r²SCAN+SOC gives C2 N2 Nb1 Ta3 [Pmm2, #25] a N(E) within ~0.4 eV of E$_F$ of 0.484 states/eV per atom.
HSE06 predicts that the Nb-Al compound Nb$_2$Al [I4/mcm, #140] has a N(E) within ~0.4 eV of E$_F$ of 0.529 states/eV per atom.
r2SCAN predicts that a neutral native S interstitial (S$_\text{i}$) in Zr$_2$S$_3$ (zirconium sulfide) [P$\bar{3}$1c, #163] (supercell of 40 atoms) has a N(E) within ~0.4 eV of E$_F$ of 0.415 states/eV per atom.
PBEsol predicts that HfTiAu2 [C2/m] has a N(E) within ~0.4 eV of E$_F$ of 0.869 states/eV per atom, a spin polarization near the Fermi level of 12.71 %, a Hill-averaged shear modulus G$_H$ of 39.99 GPa, a modulus of elasticity (Hill average) of 110.7 GPa, a highest zone-center phonon frequency of the computed cell of 246.8 cm^-1 and a maximum site-projected spin moment of 0.768 Bohr magnetons.
mBEEF predicts that SrMo$_3$W$_3$S$_8$ (strontium molybdenum tungsten sulfide) [P1, #1] (remark: doubtful: the cells may differ in a second way, such as a distortion that only some of them made, so their differences needn't come from the stated change) has a N(E) within ~0.4 eV of E$_F$ of 0.400 states/eV per atom.
r²SCAN+SOC predicts that Zr4BN3 [Pm-3m] has a N(E) within ~0.4 eV of E$_F$ of 0.287 states/eV per atom.
HSE12s predicts that CaYO$_4$ (calcium yttrium oxide) [Cm, #8] has a N(E) within ~0.4 eV of E$_F$ of 0.359 states/eV per atom.
HSE06 gives LaIr$_2$SnGe (lanthanum iridium tin germanide) [P4/nmm, #129] a N(E) within ~0.4 eV of E$_F$ of 0.448 states/eV per atom.
PBEsol predicts that the Y-Ir-Pb compound Y$_5$Ir$_2$Pb [Fmmm, #69] has a N(E) within ~0.4 eV of E$_F$ of 0.942 states/eV per atom.
rMS-RPBEl gives PtPd2Ge4 [P-1] a N(E) within ~0.4 eV of E$_F$ of 0.345 states/eV per atom.
r2SCAN gives a Hg atom occupying an Al lattice site (HgAl) (3-fold site) in Al2 Ga2 N3 P1 [R3m, #160] (1 out of 8) a N(E) within ~0.4 eV of E$_F$ of 0.046 states/eV per atom.
PBEsol predicts that YNb2Pd9 [P4/mmm] has a N(E) within ~0.4 eV of E$_F$ of 0.899 states/eV per atom.
PBEsol gives a neutral Pt interstitial in BaIrPtO6 [P312] (27-atom cell) (remark: doubtful: the moment doesn't fit the electron count, so bands are partly filled on this k-mesh) a N(E) within ~0.4 eV of E$_F$ of 0.351 states/eV per atom, a spin polarization near the Fermi level of -33.53 %, a net spin magnetic moment per cell of 4.78 Bohr magnetons and a maximum site-projected spin moment of 0.617 Bohr magnetons.
r2SCAN predicts that Co substituting for Pd (10-fold site) in Ca2Pd6Sb [C2/m] (1 in 24) has a N(E) within ~0.4 eV of E$_F$ of 0.467 states/eV per atom, a spin polarization near the Fermi level of -1.76 %, a net spin magnetic moment per cell of 1.992 Bohr magnetons and a maximum site-projected spin moment of 2.015 Bohr magnetons.
r²SCAN+SOC gives a neutral Ca monovacancy (VCa) in CaPdAs$_2$ (calcium palladium arsenide) [P2$_1$/m, #11] (supercell of 32 atoms) a N(E) within ~0.4 eV of E$_F$ of 0.374 states/eV per atom.
r2SCAN predicts that a Zn atom occupying a Mg lattice site (ZnMg) in Mg-In compound MgIn$_8$ [I4/mmm, #139] (1 out of 4) (remark: doubtful) has a N(E) within ~0.4 eV of E$_F$ of 0.443 states/eV per atom.